Simulation summary

We ran r2SCAN+rVV10 on tetragonal La$_{2}$MgCoSb (space group No. 123) and found that its CIE 1976 lightness is 73, its a* (CIELAB colour) is -2, its CIELAB b* is -5 and its C* (CIELAB color) is 5.
We ran r²SCAN on cubic ZnSc$_{5}$S$_{8}$ (space group No. 216) and found that its CIE 1976 lightness is 51, its a* (CIELAB colour) is 1, its CIELAB b* is -11 and its C* (CIELAB color) is 11.
We ran r²SCAN on Mg6PdSb2 (space group P-62m) and found that its CIE 1976 lightness is 76, its a* (CIELAB colour) is 1, its CIELAB b* is 1 and its C* (CIELAB color) is 2.
We ran r²SCAN on Zr3Co2Rh (space group P4/mmm) and found that its CIE 1976 lightness is 74, its a* (CIELAB colour) is 1, its CIELAB b* is 0.00 and its C* (CIELAB color) is 1.
We ran r²SCAN on hexagonal Nb$_{4}$AuSiC$_{2}$ (space group No. 187) and found that its CIE 1976 lightness is 76, its a* (CIELAB colour) is 1, its CIELAB b* is 2 and its C* (CIELAB color) is 2.
When cubic ZrMnCu$_{4}$ (space group No. 216) is calculated with r²SCAN, the CIE 1976 lightness is 80, the a* (CIELAB colour) is 0.00, the CIELAB b* is 5 and the C* (CIELAB color) is 5.
We ran r²SCAN on hexagonal ScMgAg (space group No. 189) and found that its CIE 1976 lightness is 82, its a* (CIELAB colour) is 1, its CIELAB b* is 8 and its C* (CIELAB color) is 8.
We ran r²SCAN on tetragonal Ca$_{2}$Rh$_{3}$CuSb$_{4}$ (space group No. 115) and found that its CIE 1976 lightness is 72, its a* (CIELAB colour) is 3, its CIELAB b* is 16 and its C* (CIELAB color) is 17.